Simulation summary

| formula | symmetry | system | functional | result | lab value |
|---|---|---|---|---|---|
| BiHoS3 | Pnma | - | r2SCAN | atomic volume 23.2 Å3/atom | - |
| InHg2AgSe4 | Cm | - | HSE06 | calculated minimum direct energy gap 0.23 eV; calculated Eg (with SOC) 0.20 eV | - |
| GeTe | Cmcm | (110) slab | r2SCAN+D4 | WF 4.22 eV | GeTe (R3m): work function 4.8 eV (2e+20 carriers per cm³, p-type, from Al-Al2O3-GeTe junction, tunnelling) |
| orthorhombic Sr2Si | Pnma | - | Boltzmann equation in r2SCAN | fraction of the phonon thermal conductivity carried by interband tunneling at 300 K (r2SCAN BTE) 8.79 %; lattice thermal conductivity anisotropy ratio κ_max/κ_min at 300 K (BTE, r2SCAN) 1.19; worst-direction phonon thermal conductivity kph at 300 K (Boltzmann transport, r2SCAN) 1.39 W m-1 K-1; ⟨Γ/ω⟩ (phonon BTE, r2SCAN, 300 K) 2.20 %; mean phonon thermal conductivity at 300 K calculated with the r2SCAN functional 1.5 W m-1 K-1 | - |
| Fe6ScGe6 | P6/mmm | - | r2SCAN | bulk modulus B0 133 GPa | - |
| Cu2PSe3 | Imm2 | (101) slab | r2SCAN | surface energy σ 0.19 J/m² | - |
| Mg3TeSe2 | Cmc21 | - | an optimally tuned hybrid (PBE-based, with a spin-orbit correction) | calculated smallest vertical gap minus fundamental gap at the optimally tuned hybrid level 0.00 eV | - |
| ScCuBa2O4 | P4/mmm | - | r2SCAN0, of the electrons alone, at long wavelengths | n_max − n_min 0.031; n 1.973 | - |
| Nb4SiSb2 | I4/mcm | - | r2SCAN+rVV10 | mass density 8.03 g/cm^3; ΔE vs. competing phases -23 meV/atom; cohesion energy 5.90 eV/atom; Fermi-level density of states 0.59 per eV per atom | - |
| SrAg6Sn2 | P4/mmm | - | r2SCAN | shear modulus 22 GPa; tensile modulus 58 GPa | - |
| W2P3 | C2/m | - | r2SCAN | width of the hyperbolic energy window 0.00 eV; C* (CIE L*C*h) 4; lightness L* 72; a* (+ red, − green) 0.00; color coordinate b* 3; minimum plasma frequency over polarization directions 2.09 eV | - |
| HfLaSbO6 | P312 | - | r2SCAN | bulk modulus B0 139 GPa | - |
| Sc3SnO | P4/mbm | - | the Boltzmann equation for a metal (on r2SCAN's electron-phonon coupling, with PBEsol's spin-orbit correction) | r2SCAN electron mean free path at 300 K, including any spin-orbit correction 3.6 nm; phonon-limited electrical resistivity at 300 K (r2SCAN, including any spin-orbit correction) 71.76 μΩ cm; r2SCAN resistivity of a square wire of width 8 nm at 300 K, including any spin-orbit correction 67.6 μΩ cm; electron transport relaxation time τtr at 300 K (Drude model, r2SCAN, incl. any SOC correction) 12.5 fs; ratio of the largest to the smallest principal resistivity 1.77; ρph(300 K) along the most conductive axis 51.01 μΩ cm | - |
| ZrHfO | P21/c | - | r2SCAN | formation energy per atom -1.94 eV/atom | - |
| Ba3Zn2P4 | C2/m | - | r2SCAN+rVV10 | mass density 4.82 g/cm^3; ΔE vs. competing phases 8 meV/atom; cohesion energy 3.72 eV/atom | - |
| CoFeMn6 | P4/mmm | (201) slab | r2SCAN | surface energy σ 1.97 J/m² | - |